Simulation summary

Crystal  Method  Remark  Hole barrier height [eV]
P63/mmc Zr(10-11) on Fm-3m PbSe(100), fit 3  r²SCAN+rVV10 with HSE06 band edges  this method failed a lab check: a barrier's change between two metals on one substrate  0.240